| Compound | Symmetry | Functional | Remark | Excess enthalpy over a mechanical mixture of P3m1 MgBeAsH and P3m1 ZnBeAsH [meV per atom] |
|---|---|---|---|---|
| rhombohedral MgZn2Be3As3H3 | R3 | SOGGA | doubtful: the cell and its end members may not have kept one structure | 8.195 |